Simulation summary

r2SCAN+rVV10 predicts that the reaction Si-H + H2O → Si-OH + H2 of one molecule with one Si-H bond in a-SiCN:H with 39 at.% H (modeled as Si36N22C28H54) (at one 1.5 Å bond picked as typical, with the attacked Si bonded to 1 H, 1 N and 2 C, and the leaving H to 1 Si, with the molecule beside it, before it reacts) (remark: the glass is a bond-switching model) has a Si–H distance (attacked atom to leaving atom) of 1.50 Å, a distance of the molecule's oxygen atom from the attacked silicon atom of 4.36 Å, an interatomic distance between the reacting molecule's O and the migrating H of 0.97 Å and a leaving-H to transferred-H distance of 5.11 Å.

r2SCAN+rVV10 gives the reaction Si-H + H2 → Si-H + H2 of one molecule with one Si-H bond in hydrogenated amorphous silicon nitride (a-SiN:H, 20 at.% H, Si44N62H26 supercell) (at one 1.45 Å bond picked as typical, with the attacked Si bonded to 1 H and 3 N, and the leaving H to 1 Si, with the molecule beside it, before it reacts) (remark: the glass is a bond-switching model) a Si–H distance (attacked atom to leaving atom) of 1.46 Å, a Si···H separation of the attacked centre and the guest molecule's attacking atom of 3.39 Å, a distance between the attacking H of the molecule and the transferred H of 0.74 Å and a leaving-H to transferred-H distance of 2.46 Å.

r2SCAN+rVV10 predicts that the reaction Si-H + NH3 → Si-NH2 + H2 of one molecule with one Si-H bond in Si40C44H60 model of a-SiC:H at 42 at% H (at one 1.5 Å bond picked for a low transition state, with the attacked Si bonded to 1 H and 3 C, and the leaving H to 1 Si, at the transition state) (remark: the glass is a bond-switching model; other bonds change too) has a Si–H distance (attacked atom to leaving atom) of 2.37 Å, a distance of the molecule's nitrogen atom from the attacked silicon atom of 1.87 Å, an interatomic distance between the reacting molecule's N and the migrating H of 1.04 Å and a leaving-H to transferred-H distance of 1.66 Å.

r2SCAN+rVV10 gives the reaction Si-H + H2O → Si-OH + H2 of one molecule with one Si-H bond in hydrogenated amorphous silicon carbonitride (SiCN:H) with 21% H (modelled as Si46N32C26H28) (at one 1.49 Å bond picked for a low transition state and for a low product, with the attacked Si bonded to 1 H and 3 N, and the leaving H to 1 Si, with the molecule beside it, before it reacts) (remark: the glass is a bond-switching model) a Si–H distance (attacked atom to leaving atom) of 1.49 Å, a distance of the molecule's oxygen atom from the attacked silicon atom of 3.77 Å, an interatomic distance between the reacting molecule's O and the migrating H of 0.97 Å and a leaving-H to transferred-H distance of 2.80 Å.